{"formula": "CdHg2Zn2Se5", "sg": "I-4m2", "case": "(001)-plane biaxial strain: +2%, cell clamped out of plane", "xc": "DFT-PBEsol", "softest optical mode frequency at q = 0 (negative if unstable) [cm^-1]": 24.67}
{"formula": "LiAuH2", "sg": "R-3m", "case": "uniaxially strained by -3% along [11-20]", "xc": "DFT-r2SCAN", "softest optical mode frequency at q = 0 (negative if unstable) [cm^-1]": 216.4}
{"formula": "Zr2MoAu", "sg": "Fm-3m", "case": "(001)-plane biaxial strain: +3%, cell clamped out of plane", "xc": "PET-OMat-S (machine-learned potential)", "softest optical mode frequency at q = 0 (negative if unstable) [cm^-1]": 106.1}
{"formula": "Pb4Hg2Se2TeS3", "sg": "C2", "xc": "SevenNet-0 (machine-learned potential)", "remark": "doubtful: it relaxed to a cell whose proportions differ from the given one's by over 8%", "softest optical mode frequency at q = 0 (negative if unstable) [cm^-1]": -28.30}
{"formula": "ordered MgS0.8Se0.2", "sg": "R3m", "xc": "DFT-r2SCAN", "softest optical mode frequency at q = 0 (negative if unstable) [cm^-1]": 45.23}
{"formula": "Mg2AgAu4", "sg": "I4/mmm", "xc": "DFT-PBEsol", "softest optical mode frequency at q = 0 (negative if unstable) [cm^-1]": 47.82, "basal-plane ρ_e-ph at room temperature [uOhm cm]": 6.195, "phonon contribution to the c-axis resistivity at room temperature [uOhm cm]": 8.401, "dimensionless electron–phonon coupling λ_el-ph": 0.234, "electron mean free path (EMFP) at room temperature [nm]": 21.96}
{"formula": "AlInGa2As3Sb", "sg": "Amm2", "case": "biaxially strained by +1.5% in the (001) plane", "xc": "PET-MAD-S 1.6 (machine-learned potential)", "softest optical mode frequency at q = 0 (negative if unstable) [cm^-1]": 41.16}
{"formula": "Ir2CoAl3", "sg": "P4/mmm", "xc": "HISS", "softest optical mode frequency at q = 0 (negative if unstable) [cm^-1]": 99.10}
{"formula": "ordered HgS0.25Te0.75", "sg": "C2/m", "xc": "MACE-MPA-0 (machine-learned potential)", "softest optical mode frequency at q = 0 (negative if unstable) [cm^-1]": -63.80}
{"formula": "MoSe3", "sg": "P6322", "xc": "PET-MAD-S 1.6 (machine-learned potential)", "softest optical mode frequency at q = 0 (negative if unstable) [cm^-1]": -72.18}
{"formula": "Lu2AlGaW2O12", "sg": "P-3", "xc": "DFT-r2SCAN", "softest optical mode frequency at q = 0 (negative if unstable) [cm^-1]": 103.1, "direction-averaged optical dielectric constant": 4.345, "zero-frequency electronic refractive index (directional average)": 2.084, "signed birefringence (n_ε − n_ω)": -0.064}
{"formula": "HfZrIr2As2", "sg": "P-4m2", "xc": "DFT-r2SCAN", "softest optical mode frequency at q = 0 (negative if unstable) [cm^-1]": 104.8}
{"formula": "Cu3WAs2", "sg": "P-4m2", "xc": "DFT-r2SCAN", "softest optical mode frequency at q = 0 (negative if unstable) [cm^-1]": 64.37}
{"formula": "CaMgAgY", "sg": "F-43m", "xc": "DFT-r2SCAN", "softest optical mode frequency at q = 0 (negative if unstable) [cm^-1]": 71.39}
{"formula": "TlSiP", "sg": "R3m", "xc": "PET-MAD-S 1.6 (machine-learned potential)", "softest optical mode frequency at q = 0 (negative if unstable) [cm^-1]": 30.11}
{"formula": "Mg2Zn4S3Te3", "sg": "P3m1", "xc": "PET-OMAD-S (machine-learned potential)", "softest optical mode frequency at q = 0 (negative if unstable) [cm^-1]": 24.95, "isotropic average of the lattice thermal conductivity tensor at room temperature [W/(m·K)]": 4.502, "κ_ph(300 K) perpendicular to the c axis [W/(m·K)]": 5.394, "lattice thermal conductivity parallel to c (300 K) [W/(m·K)]": 2.717, "lattice thermal conductivity (κ_xx + κ_yy + κ_zz)/3 at room temperature with one isotope per element [W/(m·K)]": 4.632}